{"formula": "hydrogenated amorphous silicon carbide (a-SiC:H, 42 at.% H, Si₄₀C₄₄H₆₀ cell)", "case": "one Ar atom, closest guest–host pair Ar···H at 2.16 Å, in one cell's bottleneck centred 1.51 Å from the nearest atom of the glass without the guest", "xc": "r²SCAN+rVV10", "remark": "not checked against measurements; the glass is a bond-switching model", "barrier to permeation (highest point of the easiest path through the glass, relative to the free gas) [eV]": 1.20, "barrier to diffusion (highest point of the easiest path through the glass, relative to the lowest site) [eV]": 1.33, "zero-point correction to the barrier to permeation [eV]": 0.02}
{"formula": "As2Se3", "sg": "C2/m", "case": "Cr on As's site, on the 4i site with 6 Se neighbours at a mean 2.68 Å", "xc": "DD-RSH-CAM", "remark": "a charge may not be stable; this method missed its lab check", "highest stable charge [e]": 0.00, "lowest stable charge [e]": -1}
{"formula": "gaseous C3F8", "case": "name: octafluoropropane", "xc": "ωB97M-V//ωB97X-D3(BJ)", "adiabatic ionization energy [eV]": 12.19}
{"formula": "an isolated pair of neutral C and Ba atoms", "case": "lowest electronic state found", "xc": "scalar-relativistic r²SCAN", "highest occupied orbital energy (0.45 Å apart) [eV]": -3.30, "highest occupied orbital energy (0.5 Å apart) [eV]": -3.14, "highest occupied orbital energy (0.6 Å apart) [eV]": -2.92, "highest occupied orbital energy (0.7 Å apart) [eV]": -2.56, "highest occupied orbital energy (0.8 Å apart) [eV]": -3.61, "highest occupied orbital energy (0.9 Å apart) [eV]": -4.63}
{"formula": "AlN", "sg": "P6₃mc, #186", "case": "Al primary knock-on atom (PKA), wurtzite-type, 192-atom supercell at 0 K, one trajectory with recoil energy 29.7 eV, recoil atom 4-fold coordinated by N, moving away from one bonding partner ~3° off their bond axis, 67° from head-on with a bonding partner, polar angle 72° from c, Al atom 4.2 Å along the launch line and 1.3 Å off it", "xc": "r²SCAN molecular dynamics", "time of the highest potential energy [fs]": 60.6, "distance of the struck atom from its site (at the highest potential energy) [Å]": 3.34, "closest Al-Al approach in the cell [Å]": 1.82, "closest Al-N approach in the cell [Å]": 1.59, "closest N-N approach in the cell [Å]": 2.59}
{"formula": "iPrOH adsorbed on amorphous SiO2 with 4.1 Si-CH3 per nm²", "case": "molecular adsorption, coverage 0.69 nm⁻²", "xc": "r²SCAN+rVV10", "remark": "one small patch, and a learned potential made the glass", "shortest nonbonded distance from adsorbate O to surface H [Å]": 2.47}
{"formula": "Au", "sg": "Fm3̄m, #225", "case": "isolated [100] wire in vacuum, 1.56 nm in diameter,, 45 atoms per unit cell, T = 300 K, transport along the wire axis", "xc": "r2SCAN meta-GGA", "remark": "not checked against measurements", "ballistic conductance (Fermi level shifted by -0.2 eV) [G₀]": 19.7, "ballistic conductance (Fermi level shifted by -0.1 eV) [G₀]": 18.7, "ballistic conductance (Fermi level shifted by +0.1 eV) [G₀]": 20.2, "ballistic conductance (Fermi level shifted by +0.2 eV) [G₀]": 18.2}
{"formula": "monoclinic P21/c ZrO₂ with 6.25% cation-site Al doping and 1.56% of O sites vacant for charge compensation", "case": "film constrained in plane to the (111) net of the polar phase, biaxially strained by +3%, own lowest-energy orientation, alloy modeled by one Zr₃₀Al₂O₆₃ SQS", "xc": "r²SCAN+rVV10", "effective coordination number of Al": 4.8, "mean bond length of Al [Å]": 1.897, "effective coordination number of Zr": 6.6, "mean bond length of Zr [Å]": 2.137, "effective coordination number of O": 3.3, "mean bond length of O [Å]": 2.118}